DFT results

## amorphous-phase InGaZnO4, O atom (bonded to 2 In and 1 Zn; 2.82 Å from the defect) at interstitial H (charge -1; as H on metal; nearest metals Zn at 1.8 Å, In at 2.0 Å, Ga at 2.8 Å, Ga at 3.1 Å and In at 3.2 Å)
r2SCAN results
remark: such values missed their lab check; a learned potential made the glass; usually not the lowest form at this charge
¹⁷O quadrupolar coupling constant C_Q: -3.00 MHz
electric field gradient asymmetry parameter: 0.88